| crystal | case | method | remark | result |
|---|---|---|---|---|
| interstitial O near the interface of SiO2 on the polar faces of 4H-SiC | 3.1 Å into the amorphous SiO2 from interface 1, the Si face, (0001), of 4H-SiC against SiO2, bonded to 1 O + 1 Si at charge 0, bonded to 2 Si at charge -2 | HISS | one site in one model; shallow levels aren't counted | stable charge state in the p-type limit (EF at the top of the 4H-SiC valence band) 0.00 e; stable charge q for a Fermi energy at the 4H-SiC conduction-band edge -2 e |
| β-Si3N4(10-10) with 4.5 NH2 and 4.5 NH per nm², after replacing 1.5 NH2 per nm² by Cl | reaction NH2(surface) + HCl(g) → Cl(surface) + NH3(g), 1.32 nm² cell | rev-vdW-DF2//r2SCAN+rVV10 | not checked against measurements | mean ΔE_rxn from zero up to this coverage -0.29 eV; coverage-averaged reaction energy, 0.8 nm⁻² → this coverage -0.23 eV |